Compound  Symmetry  System  Method  Bond length d of the most stretched Pt–Pt pair at a tensile strain of 0% [Å]  Bond length d of the most stretched Pt–Pt pair at a tensile strain of 1% [Å]  Bond length d of the most stretched Pt–Pt pair at a tensile strain of 2.5% [Å]  Bond length d of the most stretched Pt–Pt pair at a tensile strain of 5% [Å]  Bond length d of the most stretched Pt–Pt pair at a tensile strain of 7.5% [Å]  Bond length d of the most stretched Pt–Pt pair at a tensile strain of 10% [Å]
diplatinum silicide  I4/mmm  tensile axis ∥ [001], all other σ_ij = 0  DFT-r2SCAN  2.979  3.009  3.054  3.128  3.203  3.277